{"compound": "amorphous InGaZnO4 of low density (5.24 g/cm³)", "system": "Ga atom (bonded to 4 O; 3.95 Å from the defect) at interstitial H (charge +1; as a hydroxyl; nearest metals Zn at 2.4 Å, In at 2.6 Å, In at 2.9 Å, In at 3.1 Å and Ga at 3.2 Å)", "method": "DFT (r2SCAN)", "remark": "such values missed their lab check; a learned potential made the glass", "quadrupole interaction constant C_Q of the ⁷¹Ga nucleus [MHz]": 18.8, "electric field gradient asymmetry parameter": 0.28}